When a Ga atom (with a share of the trapped electrons; neighbours O at 1.82, 1.86, 1.92 and 1.94 Å; nearest metal In at 3.01 Å; 1.99 Å from the defect) at an O vacancy (charge 0; the missing O was bonded to 1 In and 2 Ga; nearest metals Ga at 1.7 Å, Ga at 2.0 Å, In at 2.4 Å, In at 2.9 Å and Ga at 3.7 Å) in amorphous indium gallium oxide with an atomic In:Ga ratio of 2:1 is calculated with r2SCAN meta-GGA (remark: not checked against measurements; a learned potential made the glass; it may ionize in a larger cell; with the core hole its sign may differ), the ΔEB(Ga 1s, initial state) with respect to the pristine-film Ga average is 0.40 eV and the initial-state ΔBE(Ga 1s) vs. the same atom without the defect is 0.42 eV. When a N–Hf defect pair (N_{O}–Hf_{Al}) in α-alumina (charge +1, spin 1/2, about C1 symmetry, nucleus: O with 3 Al at 1.85 to 2.02 Å and 1 Hf at 1.97 Å, 4.06 Å from the atom with the most spin) is calculated with DD-PBE0 on HSE06 geometries, the isotropic ¹⁷O HFCC is -4.99 MHz, the electron–nuclear dipolar coupling constant T for ¹⁷O (A∥ = A_iso + 2T) is -2.67 MHz, the electric quadrupole interaction constant eQV_zz/h of O-17 is 2.20 MHz and the atomic spin population (Voronoi partitioning) is 0.013 electrons. When polar o-phase HfO2 (Pca2_1) doped with Sr on 3.12% of cation sites, with 1.56% of the O sites vacant for charge compensation and a further 1.56% vacant uncompensated (no applied stress, one SQS realization with cell contents Hf31SrO62) is calculated with r2SCAN meta-GGA (remark: not checked against measurements), the orientationally averaged static dielectric constant, clamped cell is 21.9, the direction-averaged optical permittivity is 4.81, the κ along the long axis a (static, fixed strain) is 19.4, the ε22^S (static) is 23.3 and the ε33^S (static, polar axis c) is 22.9. We ran CCSD(T)//ωB97X-D3(BJ) on gaseous BMe2(NEt2) (name: (diethylamino)dimethylborane) (remark: not checked against measurements) and found that its AIE is 8.35 eV.